Calculated properties

With r2SCAN+rVV10, we obtain for the etch step *Ag + *Br → AgBr(g) (the Ag is an adatom, and takes Br from the terrace) on Ag(111) with a terrace Br density of 0.9 per nm² (1.15 nm² surface cell) (remark: the saddle may be that of another motion) an Ag-Br separation at the saddle point (bond formed in the reaction) of 3.57 angstrom, an Ag–Br separation at the saddle point (shortest of 3 bonds broken in the reaction) of 2.70 angstrom, an Ag–Br separation at the saddle point (longest of 3 bonds broken in the reaction) of 3.28 angstrom and a ν_imag of the transition state (lower bound) of 39 cm⁻¹.